Computed values

Hf2TaTi3N6 (R32, rhombohedral); r2SCAN+SOC; volume: 10 Å³/atom
Hf2TaNb3N6 (R32, rhombohedral); DFT (PBEsol); volume: 11 Å³/atom